According to HISS, Zn$_{11}$CdS$_{2}$Se$_{10}$ in R3, #146 (two solute atoms far from each other) (remark: doubtful: it includes the strain energy of another functional's geometry) has a binding energy E$_{b}$ of the defect pair (negative for attraction) of 0.049 eV.
At the GFN1-xTB (tight binding) level, Zr$_{2}$Rh$_{25}$ in Immm, #71 (dopants on nearby sites) shows a binding energy E$_{b}$ of the defect pair (negative for attraction) of 0.862 eV.